Simulation summary

Compound  Symmetry  Theory  Formation energy [eV per atom]
ordered AlTe0.5Se0.25S0.25  P3m1  PET-OMat-S+D3(BJ) (machine-learned potential)  -0.5